{"formula": "Pb4SnS3Se2 (010)", "sg": "No. 8", "case": "film 6.3 angstroms in thickness", "xc": "vdW-DF-cx", "remark": "doubtful: it includes the strain energy of another functional's geometry", "E_surf [J/m²]": 0.65}